Simulation summary

Within DFT-r2SCAN, Fe$_{9}$ZnAl$_{17}$ (I4mm) is found to have a net magnetization of 0.0 Bohr magnetons per atom.

Within DFT-r2SCAN, the (111) surface of Fe$_{4}$CoPt$_{2}$Ga (P4/mmm) is found to have an E$_{vac}$ − E$_{F}$ of 4.6 eV.

ScV$_{2}$Pd$_{4}$Sb$_{4}$ (I$\bar{4}$2m) was studied in DFT-r2SCAN, where its mean atomic volume equals 21 Å³ per atom.

La2VTe4 (Pbam) was studied in r2SCAN+rVV10, where its net magnetization equals 0.0 Bohr magnetons per atom.

Within DFT-r2SCAN, the (100) surface of Ni$_{3}$AlH (Pm$\bar{3}$m) (no spin) is found to have a surface energy σ of 2.3 J m-2.

Cu$_{5}$FeGa$_{6}$O$_{13}$ (P$\bar{6}$m2) was studied in r2SCAN+U, where its formation enthalpy equals -1.6 eV atom⁻¹.

Within DFT-r2SCAN, the (22-43) surface of TaMn2Fe6 (R-3) is found to have a surface energy σ of 2.2 J m-2.

Within r2SCAN+DMFT at 600 K with a fixed double counting, paramagnetic, NbWFe4 (P63mc) (double counting: fixed, bands: r2scan, kelvin: 600) is found to have a DMFT gap in the paramagnetic phase of 0.0 eV, a largest long-lived local moment along one axis in paramagnetic DMFT of 0.65 Bohr magnetons and a maximum instantaneous local moment along a single axis (DMFT) of 1.94 Bohr magnetons.

SrGa$_{2}$GeSiO$_{8}$ (P2$_{1}$/c) (start: r²SCAN) was studied in GW (G₀W₀@r2SCAN), where its computed E$_{gap}$ equals 6.8 eV.

Within DFT-r2SCAN, the (101) surface of LaCo$_{2}$ (I4$_{1}$/amd) is found to have an E$_{vac}$ − E$_{F}$ of 2.5 eV.

Within DFT-r2SCAN, Ca5LaCo6N6 (C222) is found to have a computed E$_{gap}$ of 0.0 eV.

HfFe$_{4}$Si$_{2}$ (Pnnm) was studied in DFT-r2SCAN, where its ρ$_{calc}$ equals 8.37 g cm⁻³, its energy relative to competing phases equals 42 meV/atom, its E$_{coh}$ equals 5.28 eV atom⁻¹ and its DOS at E$_{F}$ equals 0.42 per eV per atom.

SrHf(BO$_{3}$)$_{2}$ (R3) was studied in the Bethe-Salpeter equation (on r2SCAN's bands), where its S$_{1}$ exciton binding energy (BSE) equals 1.372 eV, its E(first bright exciton) − E(S$_{1}$) equals 0.000 meV, its energy of the first non-dark singlet exciton relative to the lowest singlet equals 0.000 meV and its exciton singlet–triplet splitting equals 220.9 meV.

Within r2SCAN+rVV10, AuWSe$_{3}$ (P$\bar{1}$) is found to have a ρ$_{calc}$ of 9.16 g cm⁻³, an energy relative to competing phases of 39 meV/atom, an E$_{coh}$ of 4.43 eV atom⁻¹ and a DOS at E$_{F}$ of 0.02 per eV per atom.

The (10$\bar{1}$1) surface of BaIn$_{2}$Sb$_{2}$ (R$\bar{3}$m) was studied in r2SCAN+rVV10, where its E$_{vac}$ − E$_{F}$ equals 3.5 eV.

Within DFT-r2SCAN, CuSi$_{3}$ (Cmmm) is found to have a ρ$_{calc}$ of 3.48 g cm⁻³, an energy relative to competing phases of 36 meV/atom, an E$_{coh}$ of 4.46 eV atom⁻¹ and a DOS at E$_{F}$ of 0.09 per eV per atom.

Within r2SCANh, MnRuO$_{4}$ (I4$_{1}$md) is found to have a net magnetization of 0.0 Bohr magnetons per atom.

Within DFT-r2SCAN, CaMo$_{3}$P (R3m) is found to have a net magnetization of 0.0 Bohr magnetons per atom.

C$_{9}$S (C2/m) was studied in diffusion Monte Carlo on cohesion (with LDA's fixed nodes, against r2SCAN+rVV10), where its cohesive energy correction ΔE$_{coh}$ from diffusion quantum Monte Carlo equals -0.09 eV atom⁻¹.

Within r2SCAN+rVV10, GdBi3O6 (Pnna) is found to have a ρ$_{calc}$ of 8.75 g cm⁻³, an energy relative to competing phases of 16 meV/atom and an E$_{coh}$ of 4.86 eV atom⁻¹.

Within DFT-r2SCAN, CaMg$_{3}$Nb$_{5}$ (P4mm) is found to have a net magnetization of 0.0 Bohr magnetons per atom.

CrNb2Se4 (P-3m1) was studied in r2SCAN+rVV10, where its net magnetization equals 0.0 Bohr magnetons per atom.

Ba$_{6}$In$_{4}$NOF$_{25}$ (Pm) (start: r²SCAN) was studied in derived from DFT (r2SCAN), where its r²SCAN bandgap before the G₀W₀ correction equals 1.74 eV.

Ca$_{2}$VO$_{4}$ (Pbca) was studied in DFT-HSE06, where its computed E$_{gap}$ equals 2.6 eV.